DFT results

BiSbTe3 in P2/m, Ca on Bi's site, an ordered alloy; r²SCAN+rVV10; QTAIM charge of the Ca atom with the defect in the -1 charge state 1.43 e